[r2SCAN meta-GGA] MnMo2Re (F-43m) (remark: not the ground state; doubtful): DOS within ~0.2 eV of EF = 0.522 states/eV per atom, mean Fermi speed = 2.858 10⁵ m/s, spin polarization near the Fermi level = 35.47 %, highest spin moment of any atom = 3.224 Bohr magnetons
[r2SCAN meta-GGA] SbSc2Te (R3m): DOS within ~0.2 eV of EF = 0.684 states/eV per atom, mean Fermi speed = 2.889 10⁵ m/s, Drude plasma energy ħω_p averaged over directions = 2.780 eV, basal-plane Drude plasma energy ħω_p = 3.175 eV, unscreened plasma frequency along c = 1.738 eV, ⟨ρλ⟩ (orientational average) = 20.65 10⁻¹⁶ Ω m²
[r2SCAN+rVV10] CoCrFePb (F-43m): DOS within ~0.2 eV of EF = 1.263 states/eV per atom, mean Fermi speed = 1.793 10⁵ m/s, spin polarization near the Fermi level = -34.57 %, highest spin moment of any atom = 2.192 Bohr magnetons
[rVV10] Ge2SrZn2 (C2/m): DOS within ~0.2 eV of EF = 0.164 states/eV per atom
[AM05] V2Ru3In (P4/mmm): DOS within ~0.2 eV of EF = 0.923 states/eV per atom
[rSCAN] CuPtWZn (F-43m): DOS within ~0.2 eV of EF = 0.775 states/eV per atom, mean Fermi speed = 3.285 10⁵ m/s
[rVV10] CLaSi2V2 (P4/mmm), using the LaMo2Si2C cell parameters: DOS within ~0.2 eV of EF = 0.778 states/eV per atom
[r2SCAN meta-GGA] AlCTa3 (Cmcm): DOS within ~0.2 eV of EF = 0.338 states/eV per atom